{"formula": "Hf3TaMn4(110) surface", "sg": "P4/mmm", "case": "10.9 Å thick layer", "xc": "LDA", "net magnetic moment μ [μB/atom]": 0.48}
{"formula": "SrCuInSe3(001) surface", "sg": "P21/m", "case": "17.0 Å thick layer", "xc": "r²SCAN", "computed direct band gap [eV]": 0.406}
{"formula": "WSSe", "sg": "Pmma", "case": "two-dimensional structure, 1 layer thick", "xc": "rev-vdW-DF2", "IP [eV]": 5.51}
{"formula": "Ni2AuIn2", "sg": "P4/mbm", "xc": "r2SCAN+rVV10", "remark": "doubtful: it includes the strain energy of another functional's geometry", "E_form [eV/atom]": -0.14}